{"compound": "α-cuprous aluminum tetrabromide", "method": "PET-OMAD-S (machine-learned potential)", "formation energy [eV/atom]": -0.94}
{"compound": "RbTlI2", "space_group": "R3m", "method": "vdW-DF-cx", "remark": "doubtful: it includes the strain energy of another functional's geometry", "formation energy [eV/atom]": -1.27}
{"compound": "Ta2MoWSe8", "space_group": "Pm", "method": "BEEF-vdW", "remark": "doubtful: it includes the strain energy of another functional's geometry", "formation energy [eV/atom]": -0.64}
{"compound": "Ta2WB6", "space_group": "R-3m", "method": "MACE-MPA-0 (machine-learned potential)", "formation energy [eV/atom]": -0.50}
{"compound": "BaSrCa6Se8", "space_group": "Imm2", "method": "DFT-LDA", "remark": "doubtful: it includes the strain energy of another functional's geometry", "formation energy [eV/atom]": -2.15}
{"compound": "Ta6Ru5Rh", "space_group": "C2/m", "method": "PET-OMat-S (machine-learned potential)", "formation energy [eV/atom]": -0.37}
{"compound": "Ca2HgI4", "space_group": "R-3m", "method": "rVV10", "formation energy [eV/atom]": -1.67}
{"compound": "HfMoZrSnSe8", "space_group": "P-1", "method": "rev-vdW-DF2", "formation energy [eV/atom]": -0.80}
{"compound": "RbCuF3", "space_group": "I4/mcm", "method": "r2SCAN+SOC", "remark": "doubtful: it includes the strain energy of another functional's geometry", "formation energy [eV/atom]": -2.32}
{"compound": "BaCa2Mg2Sn2", "space_group": "R-3m", "method": "HSE06 hybrid DFT", "remark": "doubtful: it includes the strain energy of another functional's geometry", "formation energy [eV/atom]": -0.50}
{"compound": "FeRhNi2", "space_group": "P4/mmm", "method": "AM05", "remark": "doubtful: it includes the strain energy of another functional's geometry", "formation energy [eV/atom]": -0.05}
{"compound": "K2AgVS4", "space_group": "Fddd", "method": "HSE06 hybrid DFT", "formation energy [eV/atom]": -1.06}
{"compound": "Ca2IrZn6", "space_group": "P-3m1", "method": "r2SCAN meta-GGA", "formation energy [eV/atom]": -0.33}
{"compound": "La4Al3InO4", "space_group": "I4mm", "method": "MACE-MPA-0 (machine-learned potential)", "formation energy [eV/atom]": -2.05}
{"compound": "ZrTi5NbBi", "space_group": "Amm2", "method": "PET-OMat-S (machine-learned potential)", "formation energy [eV/atom]": -0.03}
{"compound": "CaLu2O4", "space_group": "Cmcm", "method": "MACE-MPA-0 (machine-learned potential)", "formation energy [eV/atom]": -3.59}
{"compound": "MnRuCoSi", "space_group": "F-43m", "method": "MACE-MPA-0 (machine-learned potential)", "formation energy [eV/atom]": -0.42}
{"compound": "MgLa2", "space_group": "Cmcm", "method": "SCAN+rVV10", "remark": "doubtful: it includes the strain energy of another functional's geometry", "formation energy [eV/atom]": -0.08}
{"compound": "TaNi4P2", "space_group": "P42/mnm", "method": "GAM", "remark": "doubtful: it includes the strain energy of another functional's geometry", "formation energy [eV/atom]": -0.63}
{"compound": "ScHfAg", "space_group": "Pnma", "method": "MACE-MPA-0 (machine-learned potential)", "formation energy [eV/atom]": -0.13}
{"compound": "Nb2FeNiSn2", "space_group": "I-42d", "method": "DFT (PBEsol)", "formation energy [eV/atom]": -0.32}
{"compound": "Nb6InGa", "space_group": "Pm-3", "method": "HSE06 hybrid DFT", "remark": "doubtful: it includes the strain energy of another functional's geometry", "formation energy [eV/atom]": -0.14}
{"compound": "Be2Zn5Hg3Te10", "space_group": "Pm", "method": "WC", "remark": "doubtful: it includes the strain energy of another functional's geometry", "formation energy [eV/atom]": -0.26}
{"compound": "Sr2AgPdAu8", "space_group": "P-6m2", "method": "WC", "remark": "doubtful: it includes the strain energy of another functional's geometry", "formation energy [eV/atom]": -0.46}
{"compound": "Zr6Ni2LiCu3Al6", "space_group": "P-6", "method": "r2SCAN meta-GGA", "formation energy [eV/atom]": -0.50}
{"compound": "TiNb5Mo6", "space_group": "Immm", "method": "vdW-DF3-opt2", "remark": "doubtful: it includes the strain energy of another functional's geometry", "formation energy [eV/atom]": -0.12}
{"compound": "Ag4TeO5", "space_group": "I4/m", "method": "GAM", "remark": "doubtful: it includes the strain energy of another functional's geometry", "formation energy [eV/atom]": -0.37}
{"compound": "CaLaPdAu", "space_group": "F-43m", "method": "HSE06 hybrid DFT", "remark": "doubtful: it includes the strain energy of another functional's geometry", "formation energy [eV/atom]": -0.81}
{"compound": "YCo2Ge2", "space_group": "P4/nmm", "method": "MACE-MPA-0 (machine-learned potential)", "formation energy [eV/atom]": -0.58}
{"compound": "YNi3Si2", "space_group": "P63/mmc", "method": "r2SCAN meta-GGA", "formation energy [eV/atom]": -0.75}
{"compound": "Sr4O3", "space_group": "P-43m", "method": "r2SCAN meta-GGA", "remark": "doubtful: two programs disagree under PBEsol", "formation energy [eV/atom]": -2.37}
{"compound": "YbZnPb", "space_group": "P63mc", "method": "r2SCAN+rVV10", "remark": "doubtful: it includes the strain energy of another functional's geometry", "formation energy [eV/atom]": -0.49}